Computed values

GeCu₂O₄ (space group I4̄2m, tetragonal); MACE-MPA-0 (machine-learned potential); formation enthalpy -1.08 eV atom⁻¹